* orthorhombic Fe2VC [Pna21], uniaxial [100] strain of -2.25%: PBEsol+DMFT largest screened d-shell local moment in the paramagnetic phase 0.422 μB, maximum short-time (τ = 0) d-shell moment 1.809 μB, quasi-particle mass in units of the bare band mass 1.485
* orthorhombic MoNbTa4 [Amm2]: PBEsol+DMFT largest screened d-shell local moment in the paramagnetic phase 0.143 μB, maximum short-time (τ = 0) d-shell moment 1.728 μB, quasi-particle mass in units of the bare band mass 1.042